Calculated properties

We ran r²SCAN on r²SCAN+rVV10 geometries on a free-standing α-Al2O3(11-20) slab (corundum, R-3c) with 6 cation layers (indexed on a 4.8 × 4.8 × 13.0 Å cell, with 5 H2O taken up on each face per 36 Å² cell) (remark: the same calculation in r2SCAN+rVV10 missed its lab check) and found that its surface energy (mean of both faces, relative to the crystal and free H2O at 0 K) is -0.75 J/m² and its energy change from the bare film (per H2O taken up, negative if favorable) is -1.348 eV.

We ran r²SCAN on r²SCAN+rVV10 geometries on a free-standing (111) film of 5 cation layers cut from polar orthorhombic (Pca21) ZrO2 (polar axis c, with 1 H2O taken up on each face and 1 × (H⁺ taken off on the positive face and H⁺ added on the negative face) per 46 Å² cell) (remark: not checked against measurements) and found that its surface energy (mean of both faces, relative to the crystal and free H2O at 0 K) is 0.74 J/m², its energy relative to the bulk monoclinic (P21/c) phase and free H2O at 0 K is 262.6 meV per cation, its energy of the crystal that it was cut from relative to the bulk monoclinic (P21/c) phase is 50.0 meV per cation and its energy change from the bare film (per cell, taking up H2O, negative if favorable) is -3.451 eV.

Experiment gives Cu (Fm-3m) a mean surface energy of 1.78 J/m². We ran LDA on rescaled PBEsol geometries on the (3 2 0) surface of Cu (copper) (space group Fm-3m, cubic) (unreconstructed, vicinal to (110)) (remark: not checked against measurements) and found that its surface energy is 2.16 J/m².

When a free-standing (111) film of 5 cation layers cut from polar orthorhombic (Pca21) Hf0.5Zr0.5O2 (polar axis c, Hf and Zr in alternate planes, with 1 × (O replaced by N on the positive face and H⁺ added on the negative face) per 45 Å² cell) is calculated with PBEsol on r²SCAN+rVV10 geometries (remark: not checked against measurements), the surface energy (mean of both faces, relative to the crystal and free NH3 and H2O at 0 K) is 1.47 J/m², the energy relative to the bulk monoclinic (P21/c) phase and free NH3 and H2O at 0 K is 470.9 meV per cation, the energy of the crystal that it was cut from relative to the bulk monoclinic (P21/c) phase is 55.2 meV per cation and the energy change from the bare film (per pair of charges put on the faces, taking up NH3 and giving off H2O, negative if favorable) is 0.664 eV.

We ran r²SCAN+rVV10 on an isolated TiO2(001) slab of 6 cation layers cleaved from bulk anatase (I41/amd) (2×2 cell, with 3 NH3 taken up on each face per 57 Å² cell) (remark: not checked against measurements) and found that its surface energy (mean of both faces, relative to the crystal and free NH3 at 0 K) is 0.53 J/m².

When a vacuum-separated HfO2 (100) slab containing 5 cation layers and constructed from the monoclinic structure (space group P21/c) (bare) is calculated with HSE06 on r²SCAN+rVV10 geometries (remark: not checked against measurements), the surface energy (mean of both faces) is 2.04 J/m², the energy relative to the bulk monoclinic (P21/c) phase is 691.8 meV per cation and the magnitude of the difference between its faces' vacuum levels is 0.28 eV.

When a (110)-cut slab of B1-MgO (Fm-3m) with 10 cationic layers and vacuum on both sides (at -2% biaxial strain, bare) is calculated with PBEsol on r²SCAN+rVV10 geometries (remark: not checked against measurements), the surface energy (mean of both faces, relative to the equally strained crystal) is 2.40 J/m², the energy relative to the bulk rock salt (Fm-3m) phase without strain is 386.6 meV per cation, the energy of the equally strained crystal that it was cut from relative to the bulk rock salt (Fm-3m) phase without strain is 29.4 meV per cation and the magnitude of the difference between its faces' vacuum levels is 0.00 eV.

When the (1 1 1) surface of NiSi (nickel monosilicide) (space group Pnma, orthorhombic) (outer planes as cut: Ni/Si/Ni/Si at depths of 0.0/0.7/1.0/1.1 Å, axes: 5.2 × 3.4 × 5.6 Å) is calculated with RPBE//rev-vdW-DF2 (remark: not checked against measurements), the surface energy is 1.45 J/m².

When the (0 0 1) surface of Rh2Si (space group Pnma, orthorhombic) (outer planes as cut: Rh/Rh/Si/Rh at depths of 0.0/1.0/1.3/2.0 Å, axes: 5.5 × 3.9 × 7.4 Å) is calculated with optB88-vdW//rev-vdW-DF2 (remark: not checked against measurements), the surface energy (at mid-range chemical potentials) is 2.67 J/m².

We ran RPBE//rev-vdW-DF2 on the (1 0 1) surface of IrSi (iridium monosilicide) (space group Pnma, orthorhombic) (outer planes as cut: Si/Ir2/Ir2/Si at depths of 0.0/0.2/1.9/2.1 Å, axes: 5.6 × 3.3 × 6.3 Å) (remark: not checked against measurements) and found that its surface energy (at mid-range chemical potentials) is 2.51 J/m².

We ran r²SCAN+rVV10 on rescaled PBEsol geometries on the (2 4 3) surface of Al3Sc (scandium trialuminide) (L12 structure, unreconstructed, vicinal to (111), second lowest-energy edge termination in PBEsol at midway chemical potentials, whose least coordinated atom is Al with 6 neighbours, with 0.33 fewer Sc atoms per period than the crystal and its terraces would have) (remark: not checked against measurements) and found that its surface energy (chemical potentials midway between the pure elements' limits) is 1.77 J/m².

When the (3 3 -1)-oriented surface of NiAl (nickel monoaluminide) (space group Pm-3m, cubic) (unreconstructed, vicinal to (110), second lowest-energy edge termination in PBEsol at midway chemical potentials, whose least coordinated atom is Ni with 7 neighbours, with 0.5 fewer Al atoms per period than the crystal and its terraces would have) is calculated with LDA on rescaled PBEsol geometries (remark: not checked against measurements), the surface energy (chemical potentials midway between the pure elements' limits) is 2.28 J/m².

When the (10-10) surface of TaSi2 (space group P6422) (outer planes as cut: Ta2/Si/Si2/Ta at depths of 0.0/0.8/1.4/2.1 Å) is calculated with r²SCAN+rVV10//rev-vdW-DF2 (remark: not checked against measurements), the surface energy (at mid-range chemical potentials) is 3.59 J/m².

We ran LDA on r²SCAN+rVV10 geometries on the 4-cation-layer rutile (P42/mnm) SnO2(101) slab in vacuum (bare) (remark: not checked against measurements) and found that its surface energy (mean of both faces) is 1.79 J/m², its energy relative to the bulk rutile (P42/mnm) phase is 760.8 meV per cation and its magnitude of the difference between its faces' vacuum levels is 0.00 eV.

We ran rev-vdW-DF2 on the (001) surface of VAl3 (space group I4/mmm) (outer planes as cut: AlV/Al2/AlV/Al2 at depths of 0.0/2.1/4.1/6.2 Å, axes: 3.8 × 3.8 × 8.3 Å) (remark: not checked against measurements) and found that its surface energy (at mid-range chemical potentials) is 2.42 J/m², its surface energy (Al-poor limit) is 2.22 J/m² and its surface energy (Al-rich limit) is 2.62 J/m².

Experiment gives Al (Fm-3m) a mean surface energy of 1.08 J/m² (solid at melting point). We ran RPBE on rescaled PBEsol geometries on the (354) surface of Al (space group Fm-3m) (unreconstructed, vicinal to (111)) (remark: not checked against measurements) and found that its surface energy is 0.85 J/m².